{"compound": "Y2Ni2SiTe", "space_group": "R3m", "system": "(11-20) surface, 6.4 Å film", "method": "LDA", "surface energy [J/m²]": 1.5}
{"compound": "Ni", "system": "(111) slab, ~10 Å thick", "method": "PBE", "lattice constant a [Å]": 2.488, "mean distance to the nearest neighbour [Å]": 2.471, "height between the outermost atoms [Å]": 8.070}